## Al2InGaO6 (P-6m2)
PBE results
E_form: -2.0 eV atom⁻¹

## YAlN2 (P4/mmm), under an applied pressure of 3 GPa
LDA results
average volume per atom: 11 A^3/atom

## PbSnO2S (P4/mmm)
SevenNet-0 (machine-learned potential) results
average volume per atom: 17 A^3/atom

## D022 vanadium trialuminide
CHGNet 0.3.0 (machine-learned potential) results
average volume per atom: 15 A^3/atom

## diamond-cubic germanium
rev-vdW-DF2 results
bulk elastic modulus: 60 GPa
experiment: bulk modulus = 75 GPa (diamond, single crystal, adiabatic)

## HgZn2SeTe2 (P3m1)
PET-OMat-S (machine-learned potential) results
E_form: -0.4 eV atom⁻¹

## Co2Ti2NiCuAl6 (Pmm2)
PBEsol results
ρ: 5.187 g/cm3
avg. NN distance r_NN: 2.573 Å
lattice parameter along the a axis: 3.608 Å
unit cell dimension b: 3.837 Å
lattice constant c: 11.51 Å
avg. NN distance at the Ti site (14 neighbors): 2.817 Å

## In2GaYN4 (Cm)
PBE results
theoretical lowest direct bandgap: 0.571 eV

## CsScHf2O6 (Amm2)
HSEsol results
theoretical band-gap energy: 5.1 eV

## HgZn3S4 (Pm), at 6 GPa
Stillinger-Weber (force field) results
average volume per atom: 20 A^3/atom

## WMoSTe3 (P3m1)
LDA results
theoretical band-gap energy: 0.4 eV

## skippenite (Bi2Se2Te) (R-3m)
rVV10 results
G_VRH: 21.07 GPa
modulus of elasticity (Hill average): 53.24 GPa
single-crystal elastic constant C11: 75.60 GPa
single-crystal elastic constant C12: 23.67 GPa
single-crystal elastic constant C13: 25.73 GPa

## ordered InSe0.5S0.5 (P-6m2)
HSE06 results
theoretical band-gap energy: 1.2 eV

## W4GaS8 (F-43m), -0.75% equibiaxial strain in (001)
PBE results
average volume per atom: 18 A^3/atom

## ordered InP0.6As0.4 (Cm), uniaxial [001] strain of -1.5%, laterally clamped
PBE results
energy relative to the unstrained structure: 2.032 meV per atom
stress along the uniaxial loading direction (positive for tension): -1.599 GPa

## Pd3Ni4 (R-3m), spin-polarized, FM
RPBE results
total magnetic moment per atom: 0.5 μB per atom